With r2SCAN, we obtain for NaPbMnH₆ (space group F-43m) an average volume per atom of 10.7 Å³ per atom.